trigonal HfN3WZr in #156 / SCAN / mean density of states in a window of roughly ±0.2 eV centred on EF: 0.403 states/eV per atom
monoclinic CoPd in #12 / vdW-DF-cx / mean density of states in a window of roughly ±0.2 eV centred on EF: 1.218 states/eV per atom / average vF: 2.586 10⁵ m/s / spin polarization near EF: -79.12 % / highest spin moment of any atom: 1.877 μ_B; vs observed: CoPd (phase not stated): ordered moment 2 μB (for Co, neutron diffraction)
hexagonal B2Hf / LDA (VWN) / mean density of states in a window of roughly ±0.2 eV centred on EF: 0.101 states/eV per atom
NbHfSe2Te2 in P-6m2, at 3 GPa / PBE+D3(BJ) / mean density of states in a window of roughly ±0.2 eV centred on EF: 0.734 states/eV per atom
Li2PbNAs in P4/mmm / r2SCAN+D3(BJ) / mean density of states in a window of roughly ±0.2 eV centred on EF: 0.532 states/eV per atom
B2 RhY in #221, at 4 GPa / PBEsol / mean density of states in a window of roughly ±0.2 eV centred on EF: 0.513 states/eV per atom / average vF: 4.942 10⁵ m/s
orthorhombic IrPtW2 in #25, -0.75% biaxial strain in the (100) plane / r2SCAN / mean density of states in a window of roughly ±0.2 eV centred on EF: 0.452 states/eV per atom / average vF: 5.559 10⁵ m/s / E_strain: 3.820 meV/atom / ⟨σ∥⟩ (tension positive): -5.389 GPa
cubic Bi2K in #227 / revPBE+D3(BJ) (remark: doubtful) / mean density of states in a window of roughly ±0.2 eV centred on EF: 0.631 states/eV per atom
rhombohedral C2TaTi in #166 / LDA (VWN) / mean density of states in a window of roughly ±0.2 eV centred on EF: 0.308 states/eV per atom / average vF: 6.524 10⁵ m/s
rhombohedral Sb in R-3m, +1% uniaxial strain along [11-20] / MS2 (remark: doubtful) / mean density of states in a window of roughly ±0.2 eV centred on EF: 0.111 states/eV per atom
VHfSSe3 in P3m1 / LDA / mean density of states in a window of roughly ±0.2 eV centred on EF: 0.389 states/eV per atom / spin polarization near EF: 28.20 % / highest spin moment of any atom: 0.905 μ_B
trigonal C3GeSi4 in #156 / LDA / mean density of states in a window of roughly ±0.2 eV centred on EF: 0.227 states/eV per atom
monoclinic Mo2ScV in #10, +3% biaxial strain in the (010) plane / revPBE / mean density of states in a window of roughly ±0.2 eV centred on EF: 1.063 states/eV per atom / average vF: 3.473 10⁵ m/s / E_strain: 15.20 meV/atom / ⟨σ∥⟩ (tension positive): 4.423 GPa
rhombohedral CHfTi in #160, +0.5% biaxial strain in the (10-10) plane / PBEsol / mean density of states in a window of roughly ±0.2 eV centred on EF: 0.586 states/eV per atom / average vF: 3.212 10⁵ m/s / E_strain: 0.459 meV/atom / ⟨σ∥⟩ (tension positive): 1.449 GPa
Li2CuGe in F-43m / AM05 / mean density of states in a window of roughly ±0.2 eV centred on EF: 0.254 states/eV per atom / average vF: 9.493 10⁵ m/s
tetragonal C2HfTa in #115, -1% biaxial strain in the (100) plane / vdW-DF / mean density of states in a window of roughly ±0.2 eV centred on EF: 0.345 states/eV per atom / average vF: 5.768 10⁵ m/s / E_strain: 2.785 meV/atom / ⟨σ∥⟩ (tension positive): -2.908 GPa